Computed values

## high-pressure delta-vanadium pentoxide
r2SCAN+rVV10 results
net magnetization: 0.00 μB per atom